Simulation summary

1. a free-standing (-111) film of 6 cation layers cut from monoclinic (P21/c) HfO2, bare, doped with 1 N for O and 1 F for O per 44 Å² cell, dopants in the middle layers: r2SCAN+rVV10 (remark: not checked against measurements) shortest distance from F to N 3.97 Å, mean change in the bond vectors far from the dopants 0.02 Å